Simulation summary

cobalt on Al sites in the RuAl(110) / Ti-terminated TiN(111) coincidence interface, 1 solute per 1.64 nm², 13:21 surface unit cell match, twist angle 11.3°, TiN strain 1.7% and -1.2% by DFT-r2SCAN (remark: this method missed its lab check; an idealized interface, with no sites tried inside the TiN; the conductor would break within itself first) => Rice-Wang strengthening energy per solute atom (positive = strengthening, negative = embrittling), solute remaining on the RuAl surface 0.23 eV, W_sep(segregated) − W_sep(clean) per unit area, solute on the RuAl fracture surface 0.02 J/m2
zero-bias (short-circuit) wurtzite Al0.67Sc0.33N(0001) capacitor with two NbO2-terminated SrNbO3(001) contacts, 8 cation planes thick, ordered alloy with zigzag chains of the rarer cation, cubic perovskite SrNbO3 strained to fit the film, abrupt single-domain model, polarity named as it started, at the interface that the polarization points away from by r²SCAN+rVV10 (remark: not checked against measurements; the film didn't stay uniform, so its phase and any polarization are only the starting ones) => height of the first electrode layer above the film's outermost cations 2.77 Å, electrode rumpling (first atomic layer) 0.68 Å, Bader charge summed over the near half of the electrode, per interface area 2.05 e/nm², average Bader charge of the film's outermost N atoms -2.04 e, greatest out-of-plane protrusion of the film's N atoms past its interfacial cation layer 0.77 Å
amorphous InGaZnO4 generated with a cooling rate of 270 K/ps, Ga atom (bonded to 4 O; 3.65 Å from the defect) at an O vacancy holding one H (charge -1; as H on metal; the missing O was bonded to 2 In, 1 Ga and 1 Zn; nearest metals In at 1.9 Å, Ga at 1.9 Å, Zn at 2.0 Å, In at 2.7 Å and Ga at 3.6 Å) by LAK on r²SCAN geometries (remark: such values missed their lab check; a learned potential made the glass; it may ionize in a larger cell; metals trap two of the electrons, and in HSE06 such forms are almost never as stable as charge +1) => C_Q(⁷¹Ga) -15.2 MHz
gaseous InMe(OAc)⁻, singlet, anion of: (acetato)(methyl)indium by ωB97X-D3(BJ) => indium–carbon distance (centre to ligand) 2.269 Å, shortest center-to-ligand In-O distance 2.536 Å, maximum In–O distance (central atom to ligand) 2.548 Å, smallest C–In–O bond angle 87 °, maximum C-In-O angle 89 °, θ(O–In–O) 52 °
the reaction CH3NCH2* → CH3NCH* + H* on Mo/N-terminated β-Mo2N(001) by r²SCAN+rVV10//rev-vdW-DF2 (remark: the same calculation in rev-vdW-DF2 missed its lab check) => intrinsic activation energy of the surface step, from the adsorbed reactant 0.39 eV, apparent activation barrier, referenced to the gas-phase reactant -2.28 eV
a-GaZnO (Ga:Zn = 1:1), O atom (bonded to 2 Ga and 1 Zn at 1.84 to 1.95 Å) (the lower in coupling of 2 such), defect-free, melt-quenched sample 2 by HSE06 on r²SCAN geometries (remark: such values missed their lab check; a learned potential made the glass) => ¹⁷O quadrupolar coupling constant C_Q 4.98 MHz
δ-Ni2Si(100) slab with one atom of its terminating Ni plane replaced by B, cell edges b₀ < a₀ < c₀ by rev-vdW-DF2 (remark: this method missed its lab check on pure metals) => segregation energy relative to the equivalent site 4.4 Å below the surface (negative if this site is favored) -1.82 eV
HfZrO4 (space group Pc), interstitial Li, an ordered alloy, in the lowest form on its migration path by DFT-PBEsol (remark: a rival form or path lies close; not checked against measurements) => P_min (q = +1, E_F at VBM), lowest principal value of the elastic dipole tensor P_ij (P > 0 for expansion) 3.0 eV, intermediate principal value of the elastic dipole tensor (positive = expansive) for charge state +1, Fermi level at the VBM 4.2 eV, maximum principal elastic dipole, charge +1, E_F − E_VBM = 0 (positive for expansion) 10.7 eV
amorphous In-Ga-Zn oxide (In:Ga:Zn = 5:1:3), O atom (bonded to 4 In at 2.06 to 2.23 Å), defect-free, quenched sample 3 by r²SCAN with semicore states (remark: such values missed their lab check; a learned potential made the glass) => ¹⁷O quadrupolar coupling constant C_Q 1.72 MHz
bare Ru(0001), tricarbonyl(trimethylenemethane)ruthenium adsorbed on a full inhibitor layer of CF3COOH (bound by CF3COOH → C2O2F3* + ½ H2; 6.3 per nm²), 1.57 nm² cell by rev-vdW-DF2//r²SCAN+rVV10 (remark: not checked against measurements) => molecular adsorption energy (negative if bound) -0.27 eV
the gas-phase oxidative addition RhCl(CO) + HCl → RhHCl2(CO) by ωB97X-D3(BJ) => 298 K reaction entropy at 1 bar -135.7 J/(mol K), zero-point energy correction to the reaction enthalpy 8.9 kJ mol⁻¹
H-terminated Si(111) (one H per surface Si atom), etch step (*Si)GeHF2 + HCl(g) → *SiH + GeHClF2(g) (HCl breaking the last Ge-Si back bond), A_cell = 1.15 nm² by transition-state theory on HSE06-D3(BJ)//r²SCAN+rVV10 (remark: r2SCAN+rVV10 missed its lab check on barriers) => common logarithm of the rate in s⁻¹ per empty site for crossing the barrier from the gas at 1 Torr and 25 °C -23.0, common logarithm of the rate in s⁻¹ per empty site for crossing the barrier from the gas at 1 Torr and 250 °C -12.0, common logarithm of the rate in s⁻¹ per empty site for crossing the barrier from the gas at 1 Torr and 600 °C -6.1, log10 of the rate constant in s⁻¹ for reaction from the adsorbed state at 25 °C -17.9, log10 of the rate constant in s⁻¹ for reaction from the adsorbed state at 250 °C -5.2, log10 of the rate constant in s⁻¹ for reaction from the adsorbed state at 600 °C 1.5
gaseous HfCl3(OH), name: trichloro(hydroxo)hafnium by r²SCAN-D4//ωB97X-D3(BJ) (remark: not checked against measurements) => vertical ionization energy 10.92 eV, adiabatic ionisation potential (AIP) 10.85 eV, AEA 0.66 eV, vertical electron detachment energy of the anion 2.17 eV
gas-phase dissociative electron attachment e⁻ + SnEt2 → SnEt⁻ + C2H5 by B2GP-PLYP-D3(BJ)//ωB97X-D3(BJ) (remark: not checked against measurements) => reaction threshold energy from thermochemistry at 0 K 1.24 eV
exit-channel complex of the gas-phase CuCl + Si2Cl6 → Cu(SiCl3) + SiCl4 silylation, multiplicity: singlet by r²SCAN-D4//ωB97X-D3(BJ) (remark: not checked against measurements) => ΔH_298 with respect to the isolated reactants -114.0 kJ mol⁻¹
an isolated pair of neutral Br and Ta atoms, lowest electronic state found, relative to the separate atoms by scalar-relativistic Hartree-Fock (remark: not checked against measurements; lacks spin-orbit coupling, which matters here) => energy relative to the separated atoms at R = 1.1 Å 137.1 eV, energy relative to the separated atoms at R = 1.2 Å 90.63 eV, energy relative to the separated atoms at R = 1.3 Å 59.99 eV, energy relative to the separated atoms at R = 1.4 Å 39.25 eV, energy relative to the separated atoms at R = 1.5 Å 25.38 eV, energy relative to the separated atoms at R = 1.6 Å 15.96 eV
thermal ALD of RhSi on Si-terminated MnP-type RhSi(011) (axes b < a < c) from Rh(acac)(CO)2, then SiH4, then H2, doses: 10 Pa for 2 s then 100 Pa for 10 s then 100 Pa for 10 s, with 5 s purges, acac: acetylacetonate by a mean-field microkinetic model on RPBE//rev-vdW-DF2 (worse than guessing on published processes) (remark: this model missed its lab check; growth from the precursor alone may be false; the precursor already loosens a ligand as it lands; the model has no sink for the precursor's carbon, so any that stays limits growth; self-limited growth) => net Rh growth per cycle at 400 °C 5.9 atoms/nm², net Si growth per cycle at 400 °C 7.8 atoms/nm²
gaseous MgBr(NH2), name: amidobromomagnesium by CCSD(T)//ωB97X-D3(BJ) (remark: not checked against measurements) => vertical ionization energy 9.21 eV, adiabatic ionisation potential (AIP) 8.93 eV, EA_v 0.23 eV, AEA 0.70 eV, vertical electron detachment energy of the anion 1.41 eV
amorphous In-Ga-Zn oxide (In:Ga:Zn = 1:4:1), 48 Ga atoms, defect-free, quenched sample 1 by DFT-r2SCAN (remark: not checked against measurements; a learned potential made the glass) => one-sigma scatter of initial-state 1s BE shifts among Ga atoms 0.27 eV, lowest Ga 1s binding energy relative to the mean over Ga atoms (initial state) -0.52 eV, highest Ga 1s binding energy shift from the atoms' average in the initial-state approximation 0.70 eV
sulfur-containing Σ = 7 (321)[-111] symmetrical tilt boundary in face-centred cubic Rh, solute coverage of 1.23 nm⁻² by RPBE (remark: the same calculation in r2SCAN missed its lab check) => impurity segregation energy at its preferred segregation site, relative to its preferred site in bulk rhodium (negative if bound) -1.42 eV
fluorinated (010)-oriented beta-phase Ga2O3, fluorine areal density 11.6×10¹⁴ cm⁻², reaction Ga* + 3 F* + SiI4(g) → Ga vacancy + GaF2I(g) + SiFI3(g) at a top Ga atom (originally bonded to 3 F and 2 O), 1.37 nm² slab cell by r²SCAN+rVV10 (remark: this method missed its lab check on which materials etch; the surface is metastable, as it has a lower form) => overall reaction energy, normalized per atom removed 3.75 eV
clean TiSi2(001) with the C54 structure, reaction pyridine → C5H4N* + H* (by C-H scission), in-plane cell area 1.57 nm² by optB88-vdW//r²SCAN+rVV10 (remark: r2SCAN+rVV10 missed its lab check on barriers; other bonds change too; the slab has a lower form) => reaction barrier from the adsorbed state 0.54 eV, saddle-point energy relative to the isolated reactants -0.88 eV
beta-trisilicon tetranitride (space group P63/m, No. 176), interstitial Ta atom, charge -2, spin 1/2, about C1 symmetry, nucleus: Si with 4 N at 1.78 to 1.83 Å, 2.58 Å from the atom with the most spin by PBEsol on HSE06 geometries (remark: a lower, rearranged state exists) => Voronoi spin population of the atom 0.007 electrons
unsupported 6-cation-layer HfO2 (101) slab cleaved from the tetragonal P42/nmc phase, indexing cell: 3.6 × 3.6 × 5.2 Å, surfaces: bare, defects per 45 Å² cell: 2 Dy_Hf and 1 V_O, dopant position: outermost cation layer by PBEsol on r²SCAN+rVV10 geometries (remark: the same calculation in r2SCAN+rVV10 missed its lab check; the doped film is only metastable; the doped film is only metastable with the dopants in the middle) => segregation energy from the film's middle (negative if favorable) -0.563 eV per Dy